First-principles data

* a-Ga-Zn-O (cation ratio Ga:Zn = 1:2), O atom (neighbours Zn at 1.87 Å (which has 4 O), Zn at 1.89 Å (4 O), Zn at 2.01 Å (3 O), Zn at 2.16 Å (4 O); 2.58 Å from the defect) at an O vacancy holding one H (charge -1; as H on metal; the missing O was bonded to 2 Ga and 1 Zn; nearest metals Ga at 1.6 Å, Ga at 1.7 Å, Zn at 2.1 Å, Zn at 2.6 Å and Zn at 3.5 Å): HSE06 ΔSCF on r2SCAN geometries (remark: not checked against measurements; a learned potential made the glass; metals trap two of the electrons, and in HSE06 such forms are almost never as stable as charge +1; without the cell's charged background, about 0.2 eV higher per unit of positive charge) O 1s XPS binding energy shift vs. the mean over O atoms in the defect-free film -0.49 eV
* KAg2 (space group P63/mmc), r2SCAN structure: DFT (PBEsol) specific Sharvin conductance, (0001) plane 0.305 ×10¹⁵ S/m², specific Sharvin conductance, (10-10) plane 0.347 ×10¹⁵ S/m², specific Sharvin conductance, (11-20) plane 0.359 ×10¹⁵ S/m², specific Sharvin conductance, (10-11) plane 0.384 ×10¹⁵ S/m²
* pristine W(110), reaction CH3SO3* → CH3* + SO2* + O* at a full inhibitor layer of methanesulfonic acid (bound by MeSO3H → CH3SO3* + ½ H2; 6.1 per nm²), 1.48 nm² supercell: RPBE//r2SCAN+rVV10 (remark: r2SCAN+rVV10 missed its lab check on layers' densities and losses; other bonds change too; the products may lie far above their lowest places) ΔE_r (products adsorbed on the surface) 1.62 eV
* gaseous AsFCl2⁻, doublet, anion of: dichlorofluoroarsine: ωB97X-D3(BJ) mode 1 harmonic frequency (6 modes sorted low to high) 46 cm⁻¹, mode 2 harmonic frequency (6 modes sorted low to high) 109 cm⁻¹, mode 3 harmonic frequency (6 modes sorted low to high) 199 cm⁻¹, mode 4 harmonic frequency (6 modes sorted low to high) 246 cm⁻¹, mode 5 harmonic frequency (6 modes sorted low to high) 253 cm⁻¹, mode 6 harmonic frequency (6 modes sorted low to high) 657 cm⁻¹
* vacancy-compensated Ga-doped Pca2₁ Hf0.5Zr0.5O2, Ga on 18.8% of cation sites and vacancies on 4.69% of O sites, mechanically free, single Hf13Zr13Ga6O61 SQS, monodomain, long axis as 1, polarization as 3, sign of P taken from the fluorite reference: r2SCAN+rVV10 (remark: not checked against measurements) piezoelectric modulus e33 -1.43 C/m², piezoelectric modulus e31 -0.82 C/m², piezoelectric modulus e32 -0.96 C/m², piezoelectric modulus e15 0.01 C/m², piezoelectric modulus e24 0.52 C/m²
* gas-phase ion-pair formation e⁻ + ZnMe(iPr) → ZnMe⁻ + iPr⁺ + e⁻: B2GP-PLYP-D3(BJ)//ωB97X-D3(BJ) (remark: not checked against measurements) E_th (thermochemical, 0 K) 9.18 eV
* single Ru adatom on clean GaN(10-10): transition-state theory on HSE06//r2SCAN+rVV10 with r2SCAN+rVV10's prefactor (remark: the same calculation in r2SCAN+rVV10 missed its lab check on barriers; only a scale, as the barrier is under 3 kT) single-path hopping rate in the most favourable direction at 100 °C 1.1e+11 s⁻¹, single-path hopping rate in the most favourable direction at 250 °C 2.4e+11 s⁻¹, single-path hopping rate in the most favourable direction at 400 °C 3.7e+11 s⁻¹
* amorphous Ta2O5 surface with an OH density of 4.7 nm⁻², reaction O-[C3H9Si]* + Hf(NMe2)4 → O-Hf(NMe2)3* + [C3H9Si]NMe2 (Hf(NMe2)4 = tetrakis(dimethylamido)hafnium) at a full inhibitor layer of (dimethylamino)trimethylsilane (bound by SiMe3(NMe2) + H* → SiC3H9* + C2H7N; 3.9 per nm²), less one molecule per cell,, 1.27 nm² supercell: r2SCAN+rVV10 (remark: not checked against measurements; from a constrained structure, not a true saddle; one patch of a glass that a learned potential made; the slab has a lower form) transition-state energy referenced to the reactants at infinite separation 1.20 eV, E_TS − E_IS, with the adsorbed state as initial state (IS) 1.79 eV